According to DFT-PBEsol, GeSbScSe4 (No. 119) (+2.4% uniaxial strain along [001]) has a strain energy Es of 5.087 meV per atom and a σ_uniaxial (tensile > 0) of 2.696 GPa.

According to LAK, MoIrSiGe (Pmm2) (at 3 GPa) has a density of states N(E) averaged over approximately EF ± 0.4 eV of 0.482 states/eV per atom.

According to RPBE, Cu2NiZn (No. 123) (+2% biaxial strain in the (001) plane) has a density of states N(E) averaged over approximately EF ± 0.2 eV of 0.309 states/eV per atom, an avg. Fermi velocity vF of 6.142 10⁵ m/s, a strain energy Es of 4.340 meV per atom and an average of the two in-plane principal stresses (tension taken as positive) of 2.748 GPa.

According to DFT-r2SCAN, HgPb2STe2 (No. 156) has an E_form of -0.29 eV/atom.